First-principles data

compound & space group & case & functional & smallest-magnitude principal value of the ¹³C hyperfine tensor [MHz] & middle principal component of the carbon-13 HFC tensor (ordered by magnitude) [MHz] & largest-magnitude principal component of the carbon-13 HFC tensor [MHz] & core polarisation term of the ¹³C isotropic HFCC [MHz] \\
\hline
4H-carborundum & P63mc & P–vacancy complex (P_C–v_C), 4H polytype, charge +2, spin 1/2, on the quasi-cubic site of C and the quasi-cubic site of C, about C1 symmetry, nucleus: C with 4 Si at 1.87 to 1.90 Å, 4.96 Å from the atom with the most spin, mean of 2 alike & HSE06 & 19.9 & 20.1 & 30.1 & -3.05 \\